hexagonal ordered ScP0.5As0.5 (P6_3/mmc), (11-20)-oriented surface, 3.8 Å film
functional: DFT-HSE06
remark: doubtful: this k-mesh is coarse for a metal
valence band maximum below the vacuum level: 6.04 eV

trigonal MgZn2F6 (P-31m), (10-10)-oriented surface, 17.7 Å film
functional: DFT-PBEsol
valence band maximum below the vacuum level: 7.75 eV

trigonal GaAlSeS (P3m1), two-dimensional structure, 1 layer
functional: DFT-r2SCAN
remark: doubtful
valence band maximum below the vacuum level: 5.75 eV

Ca2B2SiO7 (P-421m), (100) surface, 10.6 Å film
functional: DFT (LDA)
valence band maximum below the vacuum level: 6.31 eV

cubic barium fluoride, (110)-oriented surface, 10.9 Å film
functional: DFT (LDA)
valence band maximum below the vacuum level: 6.68 eV

LuVO3 (Pnma), (100) surface, 8.3 Å film
functional: DFT-HSE06
valence band maximum below the vacuum level: 4.91 eV

CsK2Cl3 (Immm), (010) surface, 13.1 Å film
functional: HSE12
valence band maximum below the vacuum level: 7.17 eV

rhombohedral magnesium nitride (R-3c), (11-20)-oriented surface, 5.4 Å film
functional: DFT (LDA)
valence band maximum below the vacuum level: 2.69 eV